Simulation summary

* higher manganese silicide Mn4Si7: DFT-r2SCAN ΔH_f -0.24 eV atom⁻¹; vs measured: formation enthalpy = -308.5 kJ/mol (298 K)
* CdZn2BeTe4 (No. 82): G0W0@r²SCAN (with r²SCAN's spin-orbit coupling added) computed min. direct gap (G0W0, incl. SOC) 2.51 eV, computed E_g,dir − E_g (G0W0+SOC) 0.00 eV
* Ac6AsS5 (No. 164): DFT-r2SCAN bulk elastic modulus 75 GPa
* Ag2BiCu4O8 (Cmmm): DFT-r2SCAN mass density 6.90 g cm⁻³, energy relative to competing phases 86 meV atom⁻¹, cohesive energy E_c 3.71 eV atom⁻¹, N(E_F) 0.25 per eV per atom
* Ba3Nb8O11F2 (No. 139): DFT-r2SCAN weighted surface energy of the Wulff shape 0.57 J/m^2, area fraction of the dominant facet family in the Wulff shape 66 %, flatness of the equilibrium crystal shape 4.06, elongation of the Wulff shape 1, particle sphericity from the Wulff construction 0.65, energy of formation of a 5 nm nanocrystal -2.604 eV atom⁻¹
* ZnReO3F3 (Pmn21), (100) surface: HSE06, as a correction to r²SCAN+rVV10 HSE06 depth of the valence band maximum below the vacuum level 9.62 eV, EA (HSE06) 4.95 eV
* Cu3In(BO3)2 (No. 148): DFT-HSE06 computed smallest direct band-gap energy E_g,dir 2.25 eV, computed E_g^SOC 2.22 eV
* Li2Zn3SnS6 (No. 113): DFT-HSE06 computed energy band gap 2.99 eV